| crystal | space group | case | method | remark | result |
|---|---|---|---|---|---|
| monoclinic ordered In0.4Ga0.6As | Cm, #8 | - | GFN1-xTB (tight binding) | - | Hill shear modulus 23.95 GPa; VRH Young's modulus 63.43 GPa; polycrystalline Poisson's ratio ν (Hill average) 0.324; Vickers hardness HV from an empirical formula 3.617 GPa; polycrystalline longitudinal sound velocity 4.093 km s⁻¹; S-wave velocity of the polycrystalline material 2.089 km s⁻¹ |
| MgV2B6 | P6/mmm | - | PET-OMat-S (machine-learned potential) | - | Hill shear modulus 198.8 GPa; VRH Young's modulus 455.7 GPa; C11 586.9 GPa; C12 70.58 GPa; C13 94.16 GPa; C33 309.9 GPa |
| rhombohedral Ce6IrO12 | R-3, #148 | - | SevenNet-l3i5 (machine-learned potential) | - | Hill shear modulus 53.52 GPa; VRH Young's modulus 143.0 GPa; C11 212.2 GPa; C12 113.3 GPa; C13 107.8 GPa; C33 222.8 GPa |
| orthorhombic CsCuZnSe2 | Cmme, #67 | - | MACE-MPA-0 (machine-learned potential) | - | Hill shear modulus 8.91 GPa; VRH Young's modulus 22.80 GPa; polycrystalline Poisson's ratio ν (Hill average) 0.280; polycrystalline longitudinal sound velocity 2.489 km s⁻¹; S-wave velocity of the polycrystalline material 1.376 km s⁻¹; Debye temperature ΘD from the average sound velocity 147.5 K |
| orthorhombic InAu2Sb3 | Imm2, #44 | - | PET-OMat-S (machine-learned potential) | - | Hill shear modulus 11.18 GPa; VRH Young's modulus 31.43 GPa; polycrystalline Poisson's ratio ν (Hill average) 0.405; polycrystalline longitudinal sound velocity 2.898 km s⁻¹; S-wave velocity of the polycrystalline material 1.156 km s⁻¹; Debye temperature ΘD from the average sound velocity 127.0 K |
| Co2PtMn | Pmmm | - | PET-OMat-S (machine-learned potential) | not the ground state | Hill shear modulus 128.8 GPa; VRH Young's modulus 292.6 GPa; polycrystalline Poisson's ratio ν (Hill average) 0.136; polycrystalline longitudinal sound velocity 4.891 km s⁻¹; S-wave velocity of the polycrystalline material 3.174 km s⁻¹; Debye temperature ΘD from the average sound velocity 453.4 K |
| hexagonal ZrAgSn | P-62m, #189 | at the lattice parameters of ZrAgAl | PET-MAD-S 1.6 (machine-learned potential) | - | Hill shear modulus 38.50 GPa; VRH Young's modulus 108.0 GPa; C11 224.1 GPa; C12 169.1 GPa; C13 163.8 GPa; C33 217.1 GPa |
| tetragonal CrAu4Mg3 | I4/mmm, #139 | - | SevenNet-l3i5 (machine-learned potential) | not the ground state; doubtful: it relaxed to a cell whose proportions differ from the given one's by over 8% | Hill shear modulus 15.20 GPa; VRH Young's modulus 42.97 GPa; C11 115.0 GPa; C12 66.17 GPa; C13 77.04 GPa; C33 83.98 GPa |
| trigonal ordered TaW0.5Mo0.5Co4 | P3m1, #156 | - | EAM (force field) | - | Hill shear modulus 65.43 GPa; VRH Young's modulus 176.3 GPa; C11 295.2 GPa; C12 146.5 GPa; C13 137.5 GPa; C33 299.1 GPa |
| TlPtF3 | Pm-3m | - | MACE-MPA-0 (machine-learned potential) | - | Hill shear modulus 15.74 GPa; VRH Young's modulus 44.30 GPa; C11 107.8 GPa; C12 65.17 GPa; C44 12.82 GPa; polycrystalline Poisson's ratio ν (Hill average) 0.407 |
| Y2GaAlN4 | C2/m | - | r2SCAN meta-GGA | - | Hill shear modulus 74.95 GPa; VRH Young's modulus 199.5 GPa; polycrystalline Poisson's ratio ν (Hill average) 0.331; polycrystalline longitudinal sound velocity 7.106 km s⁻¹; S-wave velocity of the polycrystalline material 3.573 km s⁻¹ |
| orthorhombic ordered Ta1.5Nb0.5WCu | Pmm2, #25 | - | MACE-MPA-0 (machine-learned potential) | - | Hill shear modulus 75.08 GPa; VRH Young's modulus 201.2 GPa; polycrystalline Poisson's ratio ν (Hill average) 0.340; polycrystalline longitudinal sound velocity 4.622 km s⁻¹; S-wave velocity of the polycrystalline material 2.275 km s⁻¹; Debye temperature ΘD from the average sound velocity 300.7 K |
| tetragonal Cr2NiPt5 | I4/mmm, #139 | - | PET-OMat-S (machine-learned potential) | - | Hill shear modulus 101.0 GPa; VRH Young's modulus 257.6 GPa; C11 351.3 GPa; C12 82.32 GPa; C13 142.3 GPa; C33 283.6 GPa |
| monoclinic SrAuS2 | C2/m, #12 | - | MACE-MPA-0 (machine-learned potential) | - | Hill shear modulus 14.13 GPa; VRH Young's modulus 38.39 GPa; polycrystalline Poisson's ratio ν (Hill average) 0.358; polycrystalline longitudinal sound velocity 3.356 km s⁻¹; S-wave velocity of the polycrystalline material 1.577 km s⁻¹; Debye temperature ΘD from the average sound velocity 179.6 K |
| Fe5Zn | Cmmm | - | MACE-MPA-0 (machine-learned potential) | - | Hill shear modulus 69.70 GPa; VRH Young's modulus 184.3 GPa; polycrystalline Poisson's ratio ν (Hill average) 0.322; polycrystalline longitudinal sound velocity 5.812 km s⁻¹; S-wave velocity of the polycrystalline material 2.978 km s⁻¹; Debye temperature ΘD from the average sound velocity 432.2 K |
| L21 TiFe2Ga | - | - | DFT (PBEsol) | doubtful: the cell is unstable against strain in DFT | Hill shear modulus 111.0 GPa; VRH Young's modulus 283.5 GPa; C11 325.4 GPa; C12 154.1 GPa; C44 132.1 GPa; polycrystalline Poisson's ratio ν (Hill average) 0.276 |
| trigonal Cu2GaScO4 | P-3m1, #164 | - | DFT (PBEsol) | - | Hill shear modulus 50.21 GPa; VRH Young's modulus 135.8 GPa; C11 215.6 GPa; C12 80.59 GPa; C13 109.0 GPa |
| trigonal RbTlZn2As2 | P-3m1, #164 | - | DFT (PBEsol) | - | Hill shear modulus 22.81 GPa; VRH Young's modulus 56.96 GPa; C11 97.76 GPa; C12 36.21 GPa; C13 16.54 GPa |
| triclinic Ba3PbW2O6F8 | P1, #1 | - | PET-OMat-S (machine-learned potential) | - | Hill shear modulus 22.43 GPa; VRH Young's modulus 57.18 GPa; polycrystalline Poisson's ratio ν (Hill average) 0.275; polycrystalline longitudinal sound velocity 3.406 km s⁻¹; S-wave velocity of the polycrystalline material 1.899 km s⁻¹; Debye temperature ΘD from the average sound velocity 247.3 K |
| orthorhombic Y3Ni4Si4 | Immm, #71 | - | MACE-MPA-0 (machine-learned potential) | - | Hill shear modulus 73.99 GPa; VRH Young's modulus 184.5 GPa; polycrystalline Poisson's ratio ν (Hill average) 0.247; polycrystalline longitudinal sound velocity 6.205 km s⁻¹; S-wave velocity of the polycrystalline material 3.598 km s⁻¹; Debye temperature ΘD from the average sound velocity 469.7 K |
| trigonal Sr3ZrTi2O9 | P-3m1, #164 | - | SevenNet-l3i5 (machine-learned potential) | - | Hill shear modulus 90.08 GPa; VRH Young's modulus 227.2 GPa; C11 277.7 GPa; C12 100.2 GPa; C13 103.6 GPa; C33 255.9 GPa |
| tetragonal Pt5PbP | P4/mmm, #123 | - | MACE-MPA-0 (machine-learned potential) | - | Hill shear modulus 40.46 GPa; VRH Young's modulus 113.3 GPa; C11 234.1 GPa; C12 186.3 GPa; C13 146.8 GPa; C33 273.4 GPa |
| tetragonal MnFe2PdPt2 | P4mm, #99 | - | MACE-MPA-0 (machine-learned potential) | not the ground state | Hill shear modulus 72.22 GPa; VRH Young's modulus 191.1 GPa; C11 282.7 GPa; C12 97.68 GPa; C13 158.6 GPa; C33 225.8 GPa |
| BaSrCa2As2O | I4mm | - | SevenNet-l3i5 (machine-learned potential) | - | Hill shear modulus 26.78 GPa; VRH Young's modulus 67.33 GPa; C11 91.45 GPa; C12 36.35 GPa; C13 22.99 GPa; C33 73.60 GPa |
| monoclinic ordered BaZnSe1.5S0.5 | C2/m, #12 | - | PET-OMat-S+D3(BJ) (machine-learned potential) | - | Hill shear modulus 12.82 GPa; VRH Young's modulus 33.08 GPa; ω_max(Γ) of the simulation cell 282.0 1/cm; energy difference ΔE with respect to the Pm ordered configuration 1.268 meV/atom; polycrystalline Poisson's ratio ν (Hill average) 0.290; polycrystalline longitudinal sound velocity 3.248 km s⁻¹ |
| rhombohedral TiNb2WC4 | R3m, #160 | - | PET-OMAD-S (machine-learned potential) | - | Hill shear modulus 147.8 GPa; VRH Young's modulus 377.9 GPa; C11 474.0 GPa; C12 169.2 GPa; C13 208.0 GPa; C33 434.8 GPa |
| rhombohedral ordered CdS0.25Se0.5Te0.25 | R3m, #160 | - | PET-MAD-S 1.6 (machine-learned potential) | - | Hill shear modulus 28.35 GPa; VRH Young's modulus 73.98 GPa; C11 97.32 GPa; C12 44.10 GPa; C13 45.92 GPa; C33 101.6 GPa |
| V12W2SiGe | Fm-3 | - | PET-OMat-S (machine-learned potential) | - | Hill shear modulus 69.52 GPa; VRH Young's modulus 186.4 GPa; C11 302.7 GPa; C12 141.5 GPa; C44 62.99 GPa; polycrystalline Poisson's ratio ν (Hill average) 0.341 |
| cubic Sc3GaO | Pm-3m, #221 | - | MACE-MPA-0 (machine-learned potential) | - | Hill shear modulus 64.16 GPa; VRH Young's modulus 160.0 GPa; C11 183.9 GPa; C12 66.05 GPa; C44 67.90 GPa; polycrystalline Poisson's ratio ν (Hill average) 0.247 |
| TiInF6 | R-3 | - | SevenNet-l3i5 (machine-learned potential) | doubtful: it relaxed to a cell whose proportions differ from the given one's by over 8% | Hill shear modulus 17.22 GPa; VRH Young's modulus 45.71 GPa; C11 67.12 GPa; C12 26.20 GPa; C13 39.04 GPa; C33 54.18 GPa |
| monoclinic Sn5Ge6C | Pm, #6 | - | PET-OMAD-S (machine-learned potential) | - | Hill shear modulus 23.80 GPa; VRH Young's modulus 62.52 GPa; polycrystalline Poisson's ratio ν (Hill average) 0.313; Vickers hardness HV from an empirical formula 3.594 GPa; polycrystalline longitudinal sound velocity 3.894 km s⁻¹; S-wave velocity of the polycrystalline material 2.031 km s⁻¹ |
| tetragonal La2CoGa8 | P4/mmm, #123 | - | MACE-MPA-0 (machine-learned potential) | - | Hill shear modulus 45.28 GPa; VRH Young's modulus 110.3 GPa; C11 129.4 GPa; C12 30.92 GPa; C13 37.31 GPa; C33 116.7 GPa |